DFT results

Compound  Space group  System  Functional  Average volume per atom [Å3/atom]
tantalum vanadium selenide (TaVSe₅)  Cmmm  -  DFT-PBEsol  36.2
hafnium titanium oxide (HfTiO₄)  P4/nbm  (001)-plane biaxial strain: -1.6%  SevenNet-0 (machine-learned potential)  10.3
hafnium niobium nitride (Hf₂NbN₃)  I4/mmm  -2.4% axial strain in the [001] direction  DFT-r2SCAN  11.1
SnSeS  P1  (001)-plane biaxial strain: +1%  DFT (LDA)  23.2